Calculated properties

formula	space group	system	method	remark	result
AsTe2	P-3m1	-	G0W0@r2SCAN	-	τ_e at 2 eV (G₀W₀) 9.3 fs; λ_IMFP of electrons at an energy of 2 eV (G0W0) 11.4 nm; λ_IMFP of electrons at an energy of 5 eV (G0W0) 2.4 nm; quasihole lifetime at 2 eV from one-shot GW 6.2 fs; inelastic mean free path (IMFP) of 2 eV holes from G₀W₀ 8.1 nm
YCuSi2	Cmcm, No. 63	-	r2SCAN+rVV10	-	modulus of elasticity in shear 72 GPa; modulus of elasticity 178 GPa
Li2Ba4SrGa2P4H2S2	Imm2	-	r2SCAN	-	calculated energy band gap 1.10 eV
In3Te4	R-3m	-	r2SCAN+rVV10	-	volume per atom 31.0 Å3/atom
Tl2HfSi3O9	P6_3/m, No. 176	-	DD-r2SCANH with spin-orbit coupling	-	offset of the lowest direct gap above the band gap computed with DD-r²SCANH 0.00 eV
HgGeSe3	C222_1, No. 20	-	r2SCAN+rVV10	-	density 6.14 g/cm³; formation energy with respect to competing phases 21 meV per atom; cohesive energy (E_coh) 2.85 eV/atom
Ca2HBr2F	P4_2/nmc, No. 137	-	r2SCAN+rVV10	-	net magnetic moment μ 0.00 μB/atom
LiNiPdSb	P4/nmm, No. 129	(112) facet, spin polarisation off	PBEsol	-	electron work function 4.16 eV
Pd5Ga4O16	C2/m, No. 12	-	HSE06	-	calculated minimum direct band gap 3.23 eV
KInS2	R-3m, No. 166	-	r2SCAN+rVV10	-	modulus of elasticity in shear 28 GPa; modulus of elasticity 72 GPa
NiBeP	Pnma, No. 62	-	r2SCAN	-	density 4.92 g/cm³; cohesive energy (E_coh) 4.24 eV/atom; density of states at the Fermi level 0.406 per eV per atom
Hg2BeTe3	Cc, No. 9	temperature: 300	r2SCAN+rVV10	-	largest principal value of the r2SCAN BTE lattice thermal conductivity tensor at 300 K 0.80 W/mK; isotropic average of the lattice thermal conductivity tensor at 300 K without isotopic disorder (phonon Boltzmann equation, r2SCAN meta-GGA) 0.67 W/mK; 4-phonon to total scattering rate ratio for heat-carrying modes (phonon BTE, r2SCAN, 300 K) 27.5 %; κ-weighted median phonon MFP (r2SCAN, BTE, 300 K) 51.6 nm; κ_L along a at 300 K (BTE, r2SCAN) 0.68 W/mK; lattice contribution to the thermal conductivity along b at 300 K (Boltzmann transport, r2SCAN meta-GGA) 0.56 W/mK
Ti2GaO	P63/mmc	-	r2SCAN	-	compression modulus 165 GPa
MgZrSb	P4/nmm	spin-orbit: if heavy	the bands' velocities (r2SCAN, with PBEsol's spin-orbit correction)	-	r2SCAN plasma energy including any spin-orbit correction 2.96 eV
SnC2NH8I2Br	P1, No. 1	-	HSE06 with spin-orbit coupling	-	E_g (HSE06+SOC) 1.09 eV; HSE06 spin splitting at the valence band maximum 9 meV; HSE06 k-linear spin-splitting coefficient at the VBM 0.55 eV Å; Rashba contribution to the spin texture at the valence band edge (HSE06) 69 %; HSE06 VB-edge uniaxial spin fraction 72 %; HSE06 overall share of valence-band-edge spins along a single axis 72 %
Mg5ZrTa2N8	P-1	-	r2SCAN	-	net magnetic moment μ 0.00 μB/atom
RbHgZnF6	F-43m, No. 216	-	G0W0@r2SCAN	-	G0W0/r2SCAN relative band narrowing at E_F -2 %; occupied quasiparticle bandwidth from one-shot GW on r2SCAN 6.42 eV; G_0W_0(r²SCAN) QP spectral weight Z at the Fermi energy 0.50
Cu6In5AlO12	P-31m	-	r2SCAN+U	-	compression modulus 145 GPa
HfTi2N	Cmmm, No. 65	-	r2SCAN	-	formation enthalpy -1.12 eV/atom
MgHf2N3	Immm, No. 71	-	r2SCAN	-	absolute reflectance anisotropy between polarizations at 555 nm 60 points
Co3RhSn3Ge3Te6	R-3, No. 148	-	r2SCAN	-	compression modulus 83 GPa
Hf3O3N2	Cmcm, No. 63	-	r2SCANh	without LO-TO splitting	highest-frequency Γ mode without LO–TO splitting 742 cm⁻¹
La6YCd	P-62c, No. 190	-	r2SCAN	-	compression modulus 30 GPa
SrCaMn2Bi2H2	Pmma	-	HSE06	-	formation enthalpy -0.58 eV/atom
Ba6Cu3Sn3SbSe16	R3c, No. 161	-	HSE06	-	volume per atom 30.5 Å3/atom
SrCa5O6	C2/m	-	PBE0, of the electrons alone, at long wavelengths	-	birefringence δ 0.001; optical index n 1.827
TlGeTaO5	Pna2_1, No. 33	-	r2SCAN	-	calculated energy band gap 4.09 eV
half-Heusler ZrPtSn	-	temperature: 300	r2SCAN	-	lattice thermal conductivity along the c axis at 300 K (BTE, r2SCAN) 16.74 W/mK; r2SCAN gain in phonon thermal conductivity at 300 K with all elements monoisotopic 5.5 %
Ca2Y4Te5Cl2	R-3m	-	r2SCAN+rVV10	-	formation enthalpy -1.88 eV/atom
FeF5	I4/m, No. 87	-	r2SCAN+U	the magnetic order is undecided	net magnetic moment μ 0.61 μB/atom
Pd12P2H5	P4mm, No. 99	temperature: 300	PET-MAD, anharmonic (SCPH), static frequency at 300 K, on a structure that the potential relaxed and DFT didn't	-	static ω(Γ) of the lowest optical branch at T = 300 K (SCPH, MLIP) 24 cm⁻¹
InS	Cmce, No. 64	-	DD-RSH-CAM with spin-orbit coupling	-	calculated DD-RSH-CAM E_g(min. direct) − E_g(fundamental) 0.80 eV